Nb on W's site in Sc2W3O12 (Pbcn) (site 8d at 0.14 0.4 0.38, in the growth that favours it most) was studied in r2SCAN with HSE06 band edges, where its formation energy at the VBM for charge state +2 equals -0.07 eV, its formation energy at the VBM for charge state 0 equals 3.06 eV and its formation energy at the VBM for charge state -1 equals 4.34 eV.